Computed values

| compound | system | functional | remark | reaction energy to the adsorbed products [eV] | reaction energy including product desorption [eV] | desorption energy E_des of the gas-phase product [eV] |
|---|---|---|---|---|---|---|
| amorphous HfO₂ film surface with an areal OH density of 6.7/nm² | reaction FC6H4NH2* → FC6H4NH2 at a full inhibitor layer of FC6H4NH2 (bound by FC6H4NH2 + OH* → C6H5NF* + H2O; 3.3 per nm²), in-plane cell area 1.19 nm² | HSE06-D3(BJ)//r2SCAN+rVV10 | r2SCAN+rVV10 missed its lab check on layers' densities and losses; one patch of a glass that a learned potential made | -0.04 | 1.38 | 1.42 |